First-principles data

According to r²SCAN+rVV10, Fm-3m ErSb(100) on Fm-3m Yb(100) has a work of separation of 1.22 J/m² and a shortest distance across of 3.04 Å.
At the HSE06+SOC level, the gallium arsenide/aluminum arsenide interface, (001) orientation, at the in-plane lattice constant of AlAs shows an electron barrier from the first layer into the second of 0.118 eV, a hole barrier from the first layer into the second of 0.603 eV, a calculated first layer's gap of 1.27 eV and a calculated second layer's gap of 1.99 eV. In the lab, the interface of GaAs with AlAs shows a conduction band offset of 0.29 eV (AlAs's edge is the higher, 300 K) and a valence band offset of 0.45 eV (in size, film, (100) face, epitaxial heterostructure, from AlxGa1-xAs/GaAs studies).
At the r²SCAN+rVV10 level, Ia-3 Mg3P2(110) on F-43m CdSe(110) shows a work of separation of 1.32 J/m², a shortest distance across of 2.50 Å and an interface dipole of -0.565 eV.
At the r²SCAN+rVV10 level, titanium monoboride (001) on top of aluminum antimonide (100) shows a shortest distance across of 2.19 Å and an interface dipole of -0.346 eV.
According to r²SCAN+rVV10, strontium stannate (001) on top of copper indium diselenide (110) has a work of separation of 1.20 J/m², a shortest distance across of 1.96 Å and an interface dipole of -0.533 eV.
At the r²SCAN level, Zr12O13 (#5) shows a calculated band gap of 0.1 eV.
At the r²SCAN+rVV10 level, calcium telluride (100) on top of monoclinic alumina (100) shows a work of separation of 0.322 J/m², a shortest distance across of 2.84 Å and an interface dipole of 0.297 eV.
At the r²SCAN+rVV10 level, tetrairon nitride (100) on top of rhombohedral lanthanum aluminate (01-12) shows a shortest distance across of 1.96 Å.
At the r²SCAN+rVV10 level, TaNi3 (001) on top of zinc silicon arsenide (110) shows a shortest distance across of 2.15 Å and an interface dipole of 0.211 eV.
At the r²SCAN+rVV10 level, nickel germanide (101) on top of lanthanum oxyfluoride (101) shows a shortest distance across of 1.94 Å and an interface dipole of 1.34 eV.
At the r²SCAN+rVV10 level, Fm-3m LiCl(100) on P63/mmc InSe(0001), fit 2 shows a work of separation of 0.230 J/m², a shortest distance across of 3.21 Å and an interface dipole of -0.0684 eV.
According to r²SCAN+rVV10, Nb(110) on MgO(001) (rock salt structure) has a spacing of 2.58 Å.